Compound	Method	Remark	Result
Pnma Bi2S3 (100)/P21/c Ca3WO6 (010) heterointerface	r2SCAN+rVV10 with HSE06 band edges	-	valence offset (film less substrate) 1.34 eV; conduction offset (film less substrate) -1.65 eV
P63/mmc Zr3Al3C5 (0001)/Fm-3m Al (111) interface, coincidence cell 2	r2SCAN+rVV10	-	work of separation 2.25 J/m²; shortest distance across 2.69 Å; contact potential -0.715 eV
Fd-3m Gd2Sn2O7 (110)/F-43m CdS (110) interface	r2SCAN+rVV10	-	work of separation 0.565 J/m²; shortest distance across 2.18 Å; interface dipole -0.453 eV
Fm-3m Ag (111) on a Fm-3m Cs2SnCl6 (111) substrate	r2SCAN+rVV10 with HSE06 band edges	this method failed a lab check: a barrier's change between two metals on one substrate	electron barrier 0.398 eV; hole barrier 3.52 eV
P4/mbm Hf3Ge2 (111)/C2/m CuAl (10-1) interface	r2SCAN+rVV10	-	work of separation 2.98 J/m²; shortest distance across 2.48 Å; contact potential -0.498 eV
Fm-3m TiC (100)/F-43m CdSe (100) interface	r2SCAN+rVV10	this method failed a lab check: work of separation	work of separation 0.764 J/m²
Im-3m Na(100) on Fm-3m Pd(100)	r2SCAN+rVV10	-	work of separation 1.94 J/m²; shortest distance across 2.70 Å; contact potential -2.52 eV
interface between Ta (110) and YF3 (111)	r2SCAN+rVV10 with HSE06 band edges	-	electron barrier 3.48 eV
Fm-3m CaO(100) on I-42d CuAlTe2(110)	r2SCAN+rVV10 with HSE06 band edges	-	valence offset (film less substrate) -1.47 eV; conduction offset (film less substrate) 1.73 eV
Fm-3m Co2FeAl (100)/Pnma YCuS2 (100) interface, coincidence cell 2	r2SCAN+rVV10	this method failed a lab check: work of separation	work of separation 1.74 J/m²
P-4m2 Si3Ge (110) [diamond structure (100)]/P4/nmm Ba2OTe (001) heterointerface	r2SCAN+rVV10 with HSE06 band edges	-	valence offset (film less substrate) 1.01 eV; conduction offset (film less substrate) -0.579 eV
Pnma PtSi (101)/P-4m2 HgCdTe2 (100) [zincblende (110)] interface	r2SCAN+rVV10	this method failed a lab check: work of separation	work of separation 1.17 J/m²
P-3m1 CaMg2Sb2 (0001)/F-43m GaAs (111)B heterointerface	r2SCAN+rVV10 with HSE06 band edges	-	valence offset (film less substrate) -0.435 eV; conduction offset (film less substrate) -0.567 eV
I4/mcm TlInSe2 (100)/F-43m AlAs (111)A heterointerface	r2SCAN+rVV10 with HSE06 band edges	-	valence offset (film less substrate) 0.180 eV; conduction offset (film less substrate) -0.852 eV
Fm-3m Au (111)/I41/amd YVO4 (110) interface	r2SCAN+rVV10	-	shortest distance across 2.48 Å; interface dipole 0.320 eV
Pna21 ZnCl2 (110)/Pnma SrCaGe (101) interface	r2SCAN+rVV10	-	work of separation 1.24 J/m²; shortest distance across 2.32 Å; interface dipole 1.37 eV